Calculated properties

* corundum-type titanium(III) oxide, element: Ti: PBEsol field gradient Vzz at Ti -1.95 10²¹ V/m², asymmetry η of the gradient at Ti 0.00, quadrupole coupling of ⁴⁹Ti 11.63 MHz, frequency of ⁴⁹Ti's highest NQR line 2.49 MHz